amorphous gallium-zinc oxide (1:5 Ga:Zn), O atom (neighbours Ga at 1.90 Å (which has 4 O), Zn at 1.96 Å (4 O), Zn at 1.98 Å (4 O), Zn at 2.36 Å (5 O)), non-defective cell, melt-quench realization 4 / DFT (r2SCAN) (remark: not checked against measurements; a learned potential made the glass) / initial-state oxygen 1s core-electron binding energy minus its mean value in the film without defects 0.36 eV
amorphous indium-gallium oxide (1:1 In:Ga), O atom (bonded to 4 Ga; 3.24 Å from the defect) at interstitial H (charge -1; as H on metal; nearest metals Ga at 1.5 Å, In at 2.3 Å, Ga at 3.2 Å, In at 3.3 Å and Ga at 3.3 Å) / DFT (r2SCAN) (remark: not checked against measurements; a learned potential made the glass; usually not the lowest form at this charge; without the cell's charged background, about 0.2 eV higher per unit of positive charge; with the core hole its sign may differ) / initial-state oxygen 1s core-electron binding energy minus its mean value in the film without defects 0.39 eV / initial-state O 1s core-level shift (CLS) from the same atom's binding energy in the pristine structure -0.17 eV
amorphous In-Ga-Zn oxide (In:Ga:Zn = 1:2:1), O atom (bonded to 2 In and 2 Ga; 2.92 Å from the defect) at an O vacancy holding one H (charge +1; as H on metal; the missing O was bonded to 1 In, 1 Ga and 1 Zn; nearest metals Zn at 2.0 Å, Ga at 2.0 Å, In at 2.9 Å, Ga at 3.1 Å and Ga at 3.2 Å) / DFT (r2SCAN) (remark: not checked against measurements; a learned potential made the glass; without the cell's charged background, about 0.2 eV higher per unit of positive charge; with the core hole its sign may differ) / initial-state oxygen 1s core-electron binding energy minus its mean value in the film without defects 0.28 eV / initial-state O 1s core-level shift (CLS) from the same atom's binding energy in the pristine structure 0.09 eV
amorphous indium-zinc oxide (2:1 In:Zn), O atom (bonded to 1 In and 2 Zn; 1.99 Å from the defect) at interstitial H (charge -1; as a hydroxyl; nearest metals Zn at 2.4 Å, Zn at 2.6 Å, In at 2.7 Å, In at 2.8 Å and In at 2.8 Å) / DFT (r2SCAN) (remark: not checked against measurements; a learned potential made the glass; it may ionize in a larger cell; metals trap two of the electrons, and in HSE06 such forms are almost never as stable as charge +1; without the cell's charged background, about 0.2 eV higher per unit of positive charge; with the core hole its sign may differ) / initial-state oxygen 1s core-electron binding energy minus its mean value in the film without defects -0.06 eV / initial-state O 1s core-level shift (CLS) from the same atom's binding energy in the pristine structure 0.23 eV
amorphous Ga-Zn oxide (Ga:Zn = 1:2), O atom (bonded to 1 Ga and 3 Zn; 2.68 Å from the defect) at an O vacancy (charge 0; the missing O was bonded to 1 Ga and 3 Zn; nearest metals Zn at 1.4 Å, Ga at 1.7 Å, Zn at 2.5 Å, Zn at 2.7 Å and Zn at 2.8 Å) / DFT (r2SCAN) (remark: not checked against measurements; a learned potential made the glass; with the core hole its sign may differ) / initial-state oxygen 1s core-electron binding energy minus its mean value in the film without defects 0.34 eV / initial-state O 1s core-level shift (CLS) from the same atom's binding energy in the pristine structure -0.23 eV
amorphous In-Ga-Zn-O (In:Ga:Zn = 1:4:1), O atom (bonded to 2 In and 2 Ga; 3.73 Å from the defect) at interstitial H (charge -1; as H on metal; nearest metals Ga at 1.7 Å, Ga at 1.8 Å, Ga at 2.6 Å, Zn at 2.7 Å and In at 3.1 Å) / DFT (r2SCAN) (remark: not checked against measurements; a learned potential made the glass; usually not the lowest form at this charge; without the cell's charged background, about 0.2 eV higher per unit of positive charge; with the core hole its sign may differ) / initial-state oxygen 1s core-electron binding energy minus its mean value in the film without defects 0.23 eV / initial-state O 1s core-level shift (CLS) from the same atom's binding energy in the pristine structure -0.09 eV
amorphous indium-gallium oxide (1:5 In:Ga), O atom (bonded to 4 Ga; 2.83 Å from the defect) at an O vacancy holding one H (charge -1; as H on metal; the missing O was bonded to 1 In and 2 Ga; nearest metals Ga at 1.4 Å, Ga at 1.6 Å, In at 2.4 Å, Ga at 2.8 Å and Ga at 3.4 Å) / DFT (r2SCAN) (remark: not checked against measurements; a learned potential made the glass; metals trap two of the electrons, and in HSE06 such forms are almost never as stable as charge +1; without the cell's charged background, about 0.2 eV higher per unit of positive charge; with the core hole its sign may differ) / initial-state oxygen 1s core-electron binding energy minus its mean value in the film without defects -0.07 eV / initial-state O 1s core-level shift (CLS) from the same atom's binding energy in the pristine structure -0.10 eV
amorphous In-Ga-Zn-O (In:Ga:Zn = 1:1:4), O atom (bonded to 1 In and 3 Zn; 2.75 Å from the defect) at an O vacancy holding one H (charge +1; as H on metal; the missing O was bonded to 1 In and 3 Zn; nearest metals Zn at 1.8 Å, Zn at 1.8 Å, Zn at 2.0 Å, In at 2.4 Å and Ga at 3.6 Å) / DFT (r2SCAN) (remark: not checked against measurements; a learned potential made the glass; without the cell's charged background, about 0.2 eV higher per unit of positive charge; with the core hole its sign may differ) / initial-state oxygen 1s core-electron binding energy minus its mean value in the film without defects -0.02 eV / initial-state O 1s core-level shift (CLS) from the same atom's binding energy in the pristine structure 0.26 eV
amorphous In-Ga-Zn-O (In:Ga:Zn = 10:1:1), O atom (bonded to 4 In; 3.33 Å from the defect) at an O vacancy holding two H (charge +2; as one H on metal and a hydroxyl; the missing O was bonded to 3 In and 1 Ga; nearest metals Ga at 1.8 Å, In at 2.2 Å, In at 2.5 Å, In at 2.8 Å and In at 3.6 Å) / DFT (r2SCAN) (remark: not checked against measurements; a learned potential made the glass; includes a lasting rearrangement of the glass; without the cell's charged background, about 0.2 eV higher per unit of positive charge; with the core hole its sign may differ) / initial-state oxygen 1s core-electron binding energy minus its mean value in the film without defects -0.05 eV / initial-state O 1s core-level shift (CLS) from the same atom's binding energy in the pristine structure 0.20 eV
amorphous indium-zinc oxide (1:2 In:Zn), O atom (bonded to 1 In and 2 Zn; 2.87 Å from the defect) at an O vacancy with one H 2.9 Å away (charge -1; as H on metal; the missing O was bonded to 1 In and 3 Zn; the metals nearest to the vacant site are Zn at 1.5 Å, Zn at 1.6 Å, Zn at 1.9 Å, In at 2.7 Å and In at 2.9 Å) / DFT (r2SCAN) (remark: not checked against measurements; a learned potential made the glass; metals trap two of the electrons, and in HSE06 such forms are almost never as stable as charge +1; without the cell's charged background, about 0.2 eV higher per unit of positive charge; with the core hole its sign may differ) / initial-state oxygen 1s core-electron binding energy minus its mean value in the film without defects -0.19 eV / initial-state O 1s core-level shift (CLS) from the same atom's binding energy in the pristine structure 0.17 eV
amorphous In-Ga-Zn-O (In:Ga:Zn = 5:1:6), O atom (bonded to 2 In and 2 Zn; 3.61 Å from the defect) at an O vacancy holding one H (charge +1; as H on metal; the missing O was bonded to 2 In and 2 Zn; nearest metals Zn at 1.7 Å, In at 2.0 Å, In at 2.6 Å, Zn at 2.8 Å and Zn at 3.0 Å) / DFT (r2SCAN) (remark: not checked against measurements; a learned potential made the glass; without the cell's charged background, about 0.2 eV higher per unit of positive charge; with the core hole its sign may differ) / initial-state oxygen 1s core-electron binding energy minus its mean value in the film without defects 0.00 eV / initial-state O 1s core-level shift (CLS) from the same atom's binding energy in the pristine structure 0.18 eV
amorphous indium-zinc oxide (1:1 In:Zn), O atom (bonded to 2 In and 2 Zn; to 1 In and 3 Zn without the defect; 1.80 Å from the defect) at an O vacancy (charge +2; the missing O was bonded to 2 In and 2 Zn; nearest metals In at 2.2 Å, Zn at 2.3 Å, Zn at 2.5 Å, In at 2.7 Å and Zn at 2.9 Å) / DFT (r2SCAN) (remark: not checked against measurements; a learned potential made the glass; includes a lasting rearrangement of the glass; without the cell's charged background, about 0.2 eV higher per unit of positive charge; with the core hole its sign may differ) / initial-state oxygen 1s core-electron binding energy minus its mean value in the film without defects 0.45 eV / initial-state O 1s core-level shift (CLS) from the same atom's binding energy in the pristine structure 0.31 eV
amorphous In-Ga-Zn-O (In:Ga:Zn = 4:1:1), O atom (bonded to 3 In; 3.67 Å from the defect) at interstitial H (charge -1; as H on metal; nearest metals Ga at 1.6 Å, In at 2.0 Å, In at 3.1 Å, In at 3.3 Å and In at 3.4 Å) / DFT (r2SCAN) (remark: not checked against measurements; a learned potential made the glass; usually not the lowest form at this charge; includes a lasting rearrangement of the glass; without the cell's charged background, about 0.2 eV higher per unit of positive charge; with the core hole its sign may differ) / initial-state oxygen 1s core-electron binding energy minus its mean value in the film without defects -0.51 eV / initial-state O 1s core-level shift (CLS) from the same atom's binding energy in the pristine structure 0.03 eV
amorphous gallium-zinc oxide (5:1 Ga:Zn), O atom (bonded to 2 Ga and 1 Zn; 2.95 Å from the defect) at an O vacancy holding two H (charge 0; as two H on metals; the missing O was bonded to 3 Ga; nearest metals Ga at 1.8 Å, Ga at 2.1 Å, Ga at 2.2 Å, Ga at 3.1 Å and Zn at 3.4 Å) / DFT (r2SCAN) (remark: not checked against measurements; a learned potential made the glass; with the core hole its sign may differ) / initial-state oxygen 1s core-electron binding energy minus its mean value in the film without defects -0.17 eV / initial-state O 1s core-level shift (CLS) from the same atom's binding energy in the pristine structure -0.22 eV
amorphous In-Ga-Zn-O (In:Ga:Zn = 2:1:2), O atom (bonded to 3 In and 1 Zn; 3.18 Å from the defect) at an O vacancy holding one H (charge +1; as H on metal; the missing O was bonded to 1 In and 3 Zn; nearest metals Zn at 1.9 Å, Zn at 2.3 Å, Zn at 2.5 Å, In at 2.8 Å and Zn at 3.8 Å) / DFT (r2SCAN) (remark: not checked against measurements; a learned potential made the glass; without the cell's charged background, about 0.2 eV higher per unit of positive charge; with the core hole its sign may differ) / initial-state oxygen 1s core-electron binding energy minus its mean value in the film without defects 0.51 eV / initial-state O 1s core-level shift (CLS) from the same atom's binding energy in the pristine structure -0.01 eV
amorphous Ga2O3, O atom (bonded to 3 Ga; 3.69 Å from the defect) at an O vacancy (charge 0; the missing O was bonded to 3 Ga; nearest metals Ga at 1.5 Å, Ga at 1.6 Å, Ga at 2.1 Å, Ga at 3.2 Å and Ga at 3.4 Å) / DFT (r2SCAN) (remark: not checked against measurements; a learned potential made the glass; with the core hole its sign may differ) / initial-state oxygen 1s core-electron binding energy minus its mean value in the film without defects 0.27 eV / initial-state O 1s core-level shift (CLS) from the same atom's binding energy in the pristine structure 0.15 eV
amorphous In-Ga-Zn oxide (In:Ga:Zn = 5:1:3), O atom (bonded to 3 In and 1 Zn; 1.85 Å from the defect) at an O vacancy (charge +2; the missing O was bonded to 2 In and 2 Zn; nearest metals In at 2.1 Å, Zn at 2.4 Å, In at 2.5 Å, Zn at 2.7 Å and Zn at 2.9 Å) / DFT (r2SCAN) (remark: not checked against measurements; a learned potential made the glass; includes a lasting rearrangement of the glass; without the cell's charged background, about 0.2 eV higher per unit of positive charge; with the core hole its sign may differ) / initial-state oxygen 1s core-electron binding energy minus its mean value in the film without defects 0.11 eV / initial-state O 1s core-level shift (CLS) from the same atom's binding energy in the pristine structure 0.23 eV
amorphous In-Ga-Zn-O (In:Ga:Zn = 3:1:2), O atom (bonded to 2 In, 1 Ga and 1 Zn; 3.94 Å from the defect) at an O vacancy (charge 0; the missing O was bonded to 3 In; nearest metals In at 1.9 Å, In at 1.9 Å, In at 2.3 Å, Zn at 3.5 Å and Zn at 3.5 Å) / DFT (r2SCAN) (remark: not checked against measurements; a learned potential made the glass; with the core hole its sign may differ) / initial-state oxygen 1s core-electron binding energy minus its mean value in the film without defects 0.12 eV / initial-state O 1s core-level shift (CLS) from the same atom's binding energy in the pristine structure -0.07 eV
amorphous indium-zinc oxide (1:5 In:Zn), O atom (bonded to 1 In and 3 Zn; 3.15 Å from the defect) at an O vacancy holding one H (charge +1; as H on metal; the missing O was bonded to 4 Zn; nearest metals Zn at 1.9 Å, Zn at 2.0 Å, Zn at 2.0 Å, Zn at 2.6 Å and In at 3.0 Å) / DFT (r2SCAN) (remark: not checked against measurements; a learned potential made the glass; without the cell's charged background, about 0.2 eV higher per unit of positive charge; with the core hole its sign may differ) / initial-state oxygen 1s core-electron binding energy minus its mean value in the film without defects 0.36 eV / initial-state O 1s core-level shift (CLS) from the same atom's binding energy in the pristine structure 0.12 eV
amorphous In-Ga-Zn-O (In:Ga:Zn = 2:3:1), O atom (bonded to 4 In; 3.00 Å from the defect) at an O vacancy (charge 0; the missing O was bonded to 1 In and 2 Ga; nearest metals Ga at 1.7 Å, Ga at 1.8 Å, In at 2.6 Å, In at 3.2 Å and Zn at 3.5 Å) / DFT (r2SCAN) (remark: not checked against measurements; a learned potential made the glass; with the core hole its sign may differ) / initial-state oxygen 1s core-electron binding energy minus its mean value in the film without defects 0.49 eV / initial-state O 1s core-level shift (CLS) from the same atom's binding energy in the pristine structure 0.12 eV
InGaZnO₄ in a low-density amorphous state at 5.24 g/cm³, O atom (bonded to 2 In and 1 Ga; 3.11 Å from the defect) at an O vacancy with one H 2.4 Å away (charge -1; as H on metal; the missing O was bonded to 1 Ga and 2 Zn; the metals nearest to the vacant site are Zn at 1.5 Å, Ga at 1.6 Å, Zn at 1.6 Å, Zn at 3.5 Å and Ga at 3.6 Å) / DFT (r2SCAN) (remark: not checked against measurements; a learned potential made the glass; metals trap two of the electrons, and in HSE06 such forms are almost never as stable as charge +1; without the cell's charged background, about 0.2 eV higher per unit of positive charge; with the core hole its sign may differ) / initial-state oxygen 1s core-electron binding energy minus its mean value in the film without defects -0.65 eV / initial-state O 1s core-level shift (CLS) from the same atom's binding energy in the pristine structure -0.03 eV
amorphous In-Ga-Zn-O (In:Ga:Zn = 3:2:1), O atom (bonded to 3 In; 3.18 Å from the defect) at an O vacancy holding one H (charge -1; as H on metal; the missing O was bonded to 2 In and 2 Ga; nearest metals Ga at 1.6 Å, Ga at 1.7 Å, In at 2.5 Å, In at 2.9 Å and In at 3.5 Å) / DFT (r2SCAN) (remark: not checked against measurements; a learned potential made the glass; metals trap two of the electrons, and in HSE06 such forms are almost never as stable as charge +1; includes a lasting rearrangement of the glass; without the cell's charged background, about 0.2 eV higher per unit of positive charge; with the core hole its sign may differ) / initial-state oxygen 1s core-electron binding energy minus its mean value in the film without defects 0.06 eV / initial-state O 1s core-level shift (CLS) from the same atom's binding energy in the pristine structure 0.27 eV
amorphous gallium-zinc oxide (1:1 Ga:Zn), O atom (bonded to 2 Ga and 1 Zn; 2.73 Å from the defect) at an O vacancy holding one H (charge -1; as H on metal; the missing O was bonded to 2 Ga and 1 Zn; nearest metals Ga at 1.2 Å, Ga at 1.8 Å, Zn at 2.1 Å, Ga at 3.4 Å and Ga at 3.7 Å) / DFT (r2SCAN) (remark: not checked against measurements; a learned potential made the glass; metals trap two of the electrons; without the cell's charged background, about 0.2 eV higher per unit of positive charge; with the core hole its sign may differ) / initial-state oxygen 1s core-electron binding energy minus its mean value in the film without defects 0.11 eV / initial-state O 1s core-level shift (CLS) from the same atom's binding energy in the pristine structure 0.19 eV
amorphous In-Ga-Zn-O (In:Ga:Zn = 3:1:1), O atom (bonded to 2 In and 1 Ga; 3.35 Å from the defect) at interstitial H (charge +1; as a hydroxyl; nearest metals In at 2.6 Å, Ga at 2.7 Å, In at 2.7 Å, In at 2.8 Å and In at 2.8 Å) / DFT (r2SCAN) (remark: not checked against measurements; a learned potential made the glass; without the cell's charged background, about 0.2 eV higher per unit of positive charge; with the core hole its sign may differ) / initial-state oxygen 1s core-electron binding energy minus its mean value in the film without defects -0.09 eV / initial-state O 1s core-level shift (CLS) from the same atom's binding energy in the pristine structure 0.03 eV
amorphous indium-gallium oxide (1:2 In:Ga), O atom (bonded to 1 In and 2 Ga; 1.65 Å from the defect) at interstitial H (charge +1; as a hydroxyl; nearest metals Ga at 2.3 Å, Ga at 2.5 Å, Ga at 2.6 Å, In at 2.8 Å and In at 2.9 Å) / DFT (r2SCAN) (remark: not checked against measurements; a learned potential made the glass; without the cell's charged background, about 0.2 eV higher per unit of positive charge; with the core hole its sign may differ) / initial-state oxygen 1s core-electron binding energy minus its mean value in the film without defects 0.15 eV / initial-state O 1s core-level shift (CLS) from the same atom's binding energy in the pristine structure 0.30 eV
amorphous gallium-zinc oxide (2:1 Ga:Zn), O atom (neighbours Ga at 1.88 Å (which has 4 O), Ga at 1.91 Å (4 O), Zn at 1.93 Å (3 O); 2.98 Å from the defect) at an O vacancy (charge +2; the missing O was bonded to 2 Ga and 1 Zn; nearest metals Zn at 2.6 Å, Zn at 3.0 Å, Ga at 3.1 Å, Ga at 3.2 Å and Ga at 3.6 Å) / DFT (r2SCAN) (remark: not checked against measurements; a learned potential made the glass; without the cell's charged background, about 0.2 eV higher per unit of positive charge; with the core hole its sign may differ) / initial-state oxygen 1s core-electron binding energy minus its mean value in the film without defects 0.96 eV / initial-state O 1s core-level shift (CLS) from the same atom's binding energy in the pristine structure 0.69 eV
amorphous In-Ga-Zn-O (In:Ga:Zn = 1:3:6), O atom (bonded to 1 In and 2 Zn; 2.97 Å from the defect) at an O vacancy holding two H (charge +2; as one H on metal and a hydroxyl; the missing O was bonded to 2 Ga and 1 Zn; nearest metals Ga at 1.8 Å, Ga at 1.9 Å, Zn at 2.6 Å, Zn at 3.2 Å and Ga at 3.4 Å) / DFT (r2SCAN) (remark: not checked against measurements; a learned potential made the glass; without the cell's charged background, about 0.2 eV higher per unit of positive charge; with the core hole its sign may differ) / initial-state oxygen 1s core-electron binding energy minus its mean value in the film without defects -0.42 eV / initial-state O 1s core-level shift (CLS) from the same atom's binding energy in the pristine structure 0.13 eV
amorphous In-Ga-Zn-O (In:Ga:Zn = 2:1:3), O atom (bonded to 2 Ga and 1 Zn; 3.97 Å from the defect) at an O vacancy holding one H (charge +1; as H on metal; the missing O was bonded to 1 Ga and 3 Zn; nearest metals Zn at 1.8 Å, Zn at 2.0 Å, Zn at 2.3 Å, Ga at 2.9 Å and Zn at 3.4 Å) / DFT (r2SCAN) (remark: not checked against measurements; a learned potential made the glass; without the cell's charged background, about 0.2 eV higher per unit of positive charge; with the core hole its sign may differ) / initial-state oxygen 1s core-electron binding energy minus its mean value in the film without defects 0.31 eV / initial-state O 1s core-level shift (CLS) from the same atom's binding energy in the pristine structure -0.02 eV